## In₂BAs₃ (#156), neutral missing arsenic atom (site 1 of 6), 48-site supercell, all Δμ = 0 relative to the elemental phases
PET-OMat-S (machine-learned potential) results
defect formation energy: 1.28 eV

## Y₂TiNbSi₂ (#115), neutral titanium-on-niobium antisite defect, 24-site supercell, all Δμ = 0 relative to the elemental phases
PET-OMat-S (machine-learned potential) results
defect formation energy: -0.03 eV

## Sc₅As₄Se (#71), neutral missing scandium atom (site 1 of 3), 30-site supercell, all Δμ = 0 relative to the elemental phases
r2SCAN meta-GGA results
defect formation energy: 3.71 eV

## Co₂Al₂Ge (#164), neutral cobalt self-interstitial, 30-site supercell, all Δμ = 0 relative to the elemental phases
AM05 results
remark: doubtful: it includes the strain energy of another functional's geometry
defect formation energy: -1.10 eV

## SrMg2Zn2 (I4/mmm), neutral Zn vacancy, 25-atom cell, from the pure elements
SevenNet-0 (machine-learned potential) results
defect formation energy: 0.65 eV

## AgSn₂ (#139), neutral missing tin atom, Ag-rich limit, 27-atom supercell
HSE06 hybrid DFT results
remark: doubtful: it includes the strain energy of another functional's geometry
defect formation energy: 0.46 eV

## Ba₃Cu₃Si₂ (#166), neutral barium-on-copper antisite defect, 32-site supercell, all Δμ = 0 relative to the elemental phases
PET-OMat-S (machine-learned potential) results
defect formation energy: 1.87 eV

## TaCuAl₂ (#123), neutral copper-on-aluminum antisite defect, 32-site supercell, all Δμ = 0 relative to the elemental phases
HSE06 hybrid DFT results
remark: doubtful: it includes the strain energy of another functional's geometry
defect formation energy: 0.67 eV